Computed values

We ran MACE-MPA-0+D3(BJ) (machine-learned potential) on Al8P5Sb3 (space group No. 6) ((010) plane strained biaxially by +2.25%) and found that its mean atomic volume is 24 Å3/atom.
We ran HSE06 hybrid DFT on MgV2O6 (space group No. 12) (uniaxially strained by -2.4% along [100]) (remark: doubtful: a label or description may not fit the structure that was computed) and found that its computed band-gap energy is 4.2 eV.
We ran r2SCAN+D3(BJ)-ATM on Hf3S3Se2Te (space group No. 156) ((0001)-plane biaxial strain: +2.25%, cell clamped out of plane) and found that its strain energy is 11.17 meV atom⁻¹ and its mean in-plane normal stress in the tension-positive convention is 3.063 GPa.
When SnSi4C5 (space group No. 44) is calculated with r2SCAN meta-GGA, the orientationally averaged effective hole mass (harmonic average) is 0.575 mₑ.